First-principles data

crystal, space group, system, expt., functional, remark, result
ordered Hf0.5Ti0.5B, "P21/m, no. 11", (001) in-plane biaxial strain of -1%, -, DFT-PBE, -, a-axis lattice constant 4.717 Å; b 3.116 Å; unit-cell parameter c 6.404 Å; volumetric mass density 8.751 g/cc; average nearest-neighbor distance 2.131 Å; shortest B–neighbor distance in the first coordination shell 1.840 Å
Pb2C, "Imma, no. 74", -, -, DFT-PBEsol, -, volumetric mass density 9.850 g/cc; average nearest-neighbor distance 2.236 Å; a-axis lattice constant 2.836 Å; b 13.47 Å; unit-cell parameter c 7.526 Å; average distance from the Pb site to the atoms in its nearest-neighbour shell 2.604 Å
ordered Cd0.625Zn0.375Se, "Cm, no. 8", -, -, Stillinger-Weber (force field), without LO-TO splitting, highest Γ-point phonon frequency 312 cm⁻¹
InBNSb, "R3m, no. 160", lattice parameters set to InBNAs values, -, DFT-PBEsol, -, "near-Fermi-level density of states (DOS, window half-width ≈ 0.2 eV) 0.113 states/eV per atom"
defect chalcopyrite cadmium gallium selenide, -, (110) in-plane biaxial strain of +2%, "unstrained CdGa2Se4 (defect chalcopyrite, I-4): a = 5.743, c = 10.73 Å (298 K), density = 5.32 g/cm³", DFT-r2SCAN, -, unit-cell parameter c 11.03 Å; volumetric mass density 5.023 g/cc; average nearest-neighbor distance 2.463 Å; shortest Cd–neighbor distance in the first coordination shell 2.665 Å; maximum first-shell bond length around cadmium 2.684 Å; perpendicular strain ε⊥ along the (110) normal -1.296 %
Hf2LaNaO6, "P4/mmm, no. 123", -, -, MACE-MPA-0 (machine-learned potential), -, cell volume per atom 14 Å³ per atom
ordered Ge0.25Si0.75, "C2/m, no. 12", uniaxially strained by -0.75% along [100], -, HSE06@PBE, -, calculated lowest direct bandgap 1.458 eV
ordered Sc0.5Ga0.5N, "P3m1, no. 156", lattice parameters set to InGaN2 values, -, DFT-PBEsol, without LO-TO splitting, highest Γ-point phonon frequency 587 cm⁻¹